DFT results

[isotropic Eliashberg theory in PBEsol] C15 CaPd2 (Fd-3m): superconducting transition temperature from isotropic Eliashberg theory = 0.0 K
[r2SCAN with spin-orbit coupling] Hf2Ni2Bi5 (R3m): mean spin-splitting energy ⟨ΔE⟩ at E_F (r²SCAN) = 108 meV
[r²SCAN] magnesium tetraphosphide (P21/c): high-frequency dielectric constant = 9.24
[r²SCAN] Na2AgAuF4 (P2/m): static relative permittivity ε_s entering the polaron model = 5.4
[r²SCAN] SrCa3N4 (Cm): volume = 19 Å^3/atom
[r2SCAN, averaged at 300 K] AgMgInBr6 (R3): average hole effective mass = 6.79 m_e
[GGA-PBEsol] NaLuHg2O4 (C2/m): calculated smallest direct gap = 2.27 eV
[r²SCAN] Li2CuP2 (Immm): crystallographic density D_x = 3.16 g/cm3, E_coh = 3.24 eV atom⁻¹, DOS(E_F) = 0.253 per eV per atom
[r2SCAN+rVV10] ScTaCN (P4/nmm), wavelength: 633, thickness: 10: minimum plasma frequency over polarization directions = 1.17 eV, spectral reflectance at 633 nm = 41 %, −ε_1/ε_2 at 633 nm = 0.25, perceptual lightness L* = 66, redness (a*) = 0.00, CIE 1976 colour parameter b* = 9
[GGA-PBE] YPt2Si (Pnma): E_f = -1.2 eV atom⁻¹
[r2SCAN, from the optical spectrum] Nb2In7C (R-3m): Drude plasma frequency = 5.25 eV
[r²SCAN] Pd2CuH2 (I4/mmm): E_f = -0.1 eV atom⁻¹